Simulation summary

We ran LDA on ordered Nb0.5Ta0.5Mo in I4/mmm, #139 (at a (001) biaxial strain of -3%) and found that its density of states within about 0.4 eV of the Fermi level is 0.622 states/eV per atom.
When a (110)-oriented magnesium monoxide surface in F-43m, #216 (21.2 Å thick) is calculated with MS2 (remark: doubtful: it includes the strain energy of another functional's geometry), the surface energy is 1.49 J/m2. When MgO (Fm-3m) is measured, the mean surface energy is 1 J/m² (298 K, in vacuum or inert gas).
When a neutral O interstitial in MnInAlO4 in Imma (28-atom cell, from the pure elements) is calculated with PBEsol (remark: not the ground state), the formation energy is 1.29 eV.
When Hf3Zr2N5 in R-3m is calculated with PBEsol, the density of states within about 0.4 eV of the Fermi level is 0.315 states/eV per atom.
We ran PET-OMAD-S (machine-learned potential) on ordered Al0.5Ga0.5As in Cm, #8 and found that its volume is 22.8 Å³/atom.
When the (001) surface of ZrTiO4 in P2/c (5.2 Å film) is calculated with PBE, the mean distance to the nearest neighbour is 1.902 Å, the distance between the film's outermost nuclei is 3.654 Å and the shortest distance between two atoms is 1.777 Å.
We ran PBE on the (10-10) surface of LiBaBi in P-62m (21.8 Å film) and found that its electron affinity is 2.15 eV.
We ran HSE06@PBE on InGa2Al3N6 in P3m1, #156 and found that its calculated widest gap near the Fermi level is 2.395 eV and its calculated gap between filled and empty levels is 2.395 eV.
When a B dopant on a C site (site 1 of 2) in 4H-carborundum (substitution level 1/16) is calculated with SevenNet-0 (machine-learned potential), the substitution energy is 1.61 eV.
We ran PBE on a (11-20)-oriented ordered Sc0.75In0.25N surface in R-3m, #166 (8.0 Å thick) and found that its electron affinity is 2.89 eV.
We ran PBEsol on AuBiTe4 in P2/m, #10 and found that its lattice constant a is 5.837 Å, its lattice constant b is 4.188 Å, its lattice constant c is 7.352 Å, its density is 8.469 g/cm³, its mean distance to the nearest neighbour is 2.829 Å and its β of the conventional cell is 91.58 °.
When a (10-10)-oriented α-ditantalum carbide surface in P-3m1, #164 (5.4 Å thick) is calculated with optB86b-vdW, the density of states within about 0.2 eV of the Fermi level is 0.998 states/eV per atom.
When a free-standing 2D crystal of HfZrSe2Te2 in P2/m, #10 (1-layer slab) is calculated with PBE+D3(BJ) (remark: doubtful), the density of states within about 0.2 eV of the Fermi level is 0.185 states/eV per atom.
We ran PET-MAD-S 1.6 (machine-learned potential) on Hf3ZrSi4C8 in Cm and found that its formation energy is -0.22 eV/atom.
We ran PBEsol on a neutral S-on-Se antisite (site 2 of 5) in Cd3Zn3SSe5 in P3m1 (36-atom cell, from the pure elements) and found that its formation energy is -0.26 eV.
We ran optB86b-vdW on a P dopant on a Si site (site 1 of 4) in GeSi4C4Sn in Cm, #8 (substitution level 1/12) (remark: doubtful: it includes the strain energy of another functional's geometry) and found that its substitution energy is 1.45 eV.
We ran PBEsol on a (10-10)-oriented L11 NiCu surface (4.9 Å thick) and found that its work function is 4.77 eV.
We ran BLYP on a neutral N vacancy (next to 3 Al and 1 Sc) in ordered Sc0.5Al0.5N in P3m1, #156 (36-site supercell) and found that its net spin moment of the cell is 0.999 μB and its largest spin moment on one atom is 0.173 μB.
When K4Ag2NbVS8 in F222, #22 is calculated with SevenNet-l3i5 (machine-learned potential), the volume is 28.2 Å³/atom.
When the (100) surface of KAgTe in P4/nmm (14.2 Å film) is calculated with PBE (remark: doubtful: it includes the strain energy of another functional's geometry), the surface energy is 0.23 J/m2.
When a Pb dopant on a Re site in Ti2ReB2 in P4/mbm, #127 (substitution level 1/6) is calculated with PBE (remark: doubtful: it includes the strain energy of another functional's geometry), the substitution energy is 3.12 eV.
When Si4Ge3C in Pm, #6 is calculated with PBEsol, the density of states within about 0.4 eV of the Fermi level is 0.121 states/eV per atom.
When N substituting for C in C in Fd-3m (1 in 54) is calculated with r2SCAN (remark: doubtful: it includes the strain energy of another functional's geometry), the substitution energy is 4.58 eV.
We ran LDA (VWN) on a (111)-oriented L12-ordered CoPd3 surface (4.5 Å thick) and found that its net magnetic moment is 0.77 μB/atom.
We ran LDA on a sheet of α-SnO in P4/nmm (1 layer) and found that its ionization energy is 5.68 eV. In experiments on SnO (P4/nmm), the ionisation energy is 4.65 eV (film, p-type, measured in air, photoelectron spectroscopy in air).
We ran PBEsol on In2GaN3 in Cmc2_1, #36 (remark: doubtful: it includes the strain energy of another functional's geometry) and found that its formation energy is -0.17 eV/atom.
We ran PBE+D3(BJ) on WMo3SeS5Te2 in Pm and found that its calculated band gap is 0.43 eV.
We ran PW91 on La2NiS4 in I4/mmm, #139 and found that its density of states within about 0.2 eV of the Fermi level is 0.670 states/eV per atom, its spin polarisation near the Fermi level is -50.21 % and its largest spin moment on one atom is 0.653 μB.
We ran PBE on Ag2ZnSnO4 in C2/m, #12 and found that its lattice constant a is 12.80 Å, its lattice constant b is 3.209 Å, its lattice constant c is 5.547 Å, its density is 6.836 g/cm³, its mean distance to the nearest neighbour is 2.096 Å and its β of the conventional cell is 98.54 °.
We ran RPBE+D3 on a free-standing 2D crystal of ordered Sb2Se0.5Te2.5 in P2/m, #10 (1-layer slab) and found that its hole mass (harmonic mean over directions) is 0.745 m_e.
When ZnCdRh4O8 in F-43m is calculated with PBEsol, the transverse speed of sound in a polycrystal is 2.529 km/s and the elastic Debye temperature is 376.6 K.
We ran PBEsol on a (100)-oriented Ba3Al2Si2 surface in Immm, #71 (4.3 Å thick) and found that its work function is 2.50 eV.